Simulation summary

| Crystal | Space group | Case | Theory | Remark | Result |
|---|---|---|---|---|---|
| hexagonal Hf6RhSb2 | No. 189 | - | PBEsol + SOC | - | plasma energy (a) 1.8 eV; plasma energy (c) 5.2 eV |
| hexagonal TaZn2 | No. 194 | - | r2SCAN | - | thermal pressure at 300 K (a) 5.0 MPa/K; thermal pressure at 300 K (b) 5.0 MPa/K; thermal pressure at 300 K (c) 5.3 MPa/K |
| rhombohedral Tl2O | No. 166 | - | r2SCAN+rVV10 | - | mean phonon frequency (Tl) 64 cm-1; mean phonon frequency (O) 221 cm-1 |
| orthorhombic CuNiAuO4 | No. 74 | - | r2SCAN+U | - | rms displacement along one axis at 0 K (Cu) 0.045 Å; rms displacement along one axis at 0 K (Ni) 0.039 Å; rms displacement along one axis at 0 K (Au) 0.027 Å; rms displacement along one axis at 0 K (O) 0.055 Å |
| ZnAl2SeS3 | P1 | - | r2SCAN | signs depend on the cell's orientation | Pockels coefficient (r32) 0.08 pm/V; Pockels coefficient (r22) 0.08 pm/V; Pockels coefficient (r62) 0.06 pm/V; Pockels coefficient (r61) 0.02 pm/V; Pockels coefficient (r12) -0.01 pm/V; Pockels coefficient (r21) -0.01 pm/V |
| rhombohedral Ba7Fe(BO3)6 | No. 148 | at a temperature of 300 K | r2SCAN+U | - | median free path (heat carriers) 15 nm; median speed (heat carriers) 2.0 km/s; median lifetime (heat carriers) 7.4 ps |
| trigonal CuScS2 | No. 156 | n-type conduction | r2SCAN + SOC | The undoped crystal's own electrons and holes change the coefficient by 10 μV/K or more up to 10¹⁸ per cm³ at 900 K, and the second set's often at heavier doping and lower temperature too. Those values hang on the gap, and on giving electrons and holes the same relaxation time. r2SCAN usually makes a gap too narrow. HSE06 gives these bands a gap of 1.89 eV | Seebeck coefficient at 900 K (doping 1e+18 per cm³) -573 μV/K; Seebeck coefficient at 900 K (doping 1e+19 per cm³) -555 μV/K; Seebeck coefficient at 900 K (doping 1e+20 per cm³) -361 μV/K; Seebeck coefficient at 900 K (doping 1e+21 per cm³) -182 μV/K |
| monoclinic MnGa2AlS6 | No. 15 | at a temperature of 600 K | r2SCAN | - | frequency below which heat is carried in 100 nm grains (50%) 50 cm-1; frequency below which heat is carried in 100 nm grains (90%) 128 cm-1 |
| monoclinic Cr2ZrS4 | No. 12 | at a temperature of 300 K | r2SCAN | metallic, and in good metals electrons carry most of the heat; the lattice part leaves out scattering by electrons, so may be too high | lattice thermal conductivity (a) 4.4 W/(m K); lattice thermal conductivity (b) 5.2 W/(m K); lattice thermal conductivity (c) 3.8 W/(m K) |
| Ag2MgGeS4 | Pmn21 | - | r2SCAN + SOC | - | undoped Seebeck coefficient (900 K) -597 μV/K |
| orthorhombic Ta3S2 | No. 39 | - | r2SCAN | - | mean phonon frequency (Ta) 148 cm-1; mean phonon frequency (S) 314 cm-1 |
| cubic ScMgZn2 | No. 225 | - | r2SCAN | - | resistivity at 300 K 9.8 μΩ cm |
| monoclinic Sr2Zr3O8 | No. 12 | n-type conduction | r2SCAN + SOC | - | Seebeck coefficient at 600 K (doping 1e+18 per cm³) -649 μV/K; Seebeck coefficient at 600 K (doping 1e+19 per cm³) -451 μV/K; Seebeck coefficient at 600 K (doping 1e+20 per cm³) -259 μV/K; Seebeck coefficient at 600 K (doping 1e+21 per cm³) -106 μV/K |
| Ta7Fe6 | R-3m | - | r2SCAN | - | mean phonon frequency (Ta) 129 cm-1; mean phonon frequency (Fe) 231 cm-1 |
| tetragonal K2SrP4O12 | No. 82 | - | r2SCAN | - | largest Pockels coefficient 0.94 pm/V; largest n3r 3.35 pm/V; largest n3r over the permittivity along the field 0.56 pm/V |
| orthorhombic MnFeP | Pnma | - | r2SCAN | - | mean on site force constant (Mn) 122 N/m; mean on site force constant (Fe) 251 N/m; mean on site force constant (P) 242 N/m |